Simulation summary

DFT-r2SCAN predicts that the (001) surface of W3P (P4/nmm) has an E_vac − E_F of 4.75 eV.

DFT-r2SCAN predicts that the (100) surface of IrPt3Si2 (Pmn21) has an E_vac − E_F of 5.12 eV.

DFT-r2SCAN predicts that CrB-type zirconium cobalt(101) surface has an E_vac − E_F of 3.94 eV.

DFT-r2SCAN gives Ni2CoTa(001) surface (Pmmn, No. 59) an E_vac − E_F of 4.83 eV.

DFT-r2SCAN gives AuCuTi2Si2(110) surface (Pmn2_1, No. 31) an E_vac − E_F of 4.29 eV.

DFT-r2SCAN gives the (001) surface of CuHg2Ga (I4/mcm) an E_vac − E_F of 4.30 eV.

DFT-r2SCAN predicts that AlPt5Zr(171) surface (Cmmm, No. 65) has an E_vac − E_F of 5.04 eV.

DFT-r2SCAN predicts that LaCaGe3(101) surface (Fmmm, No. 69) has an E_vac − E_F of 3.38 eV.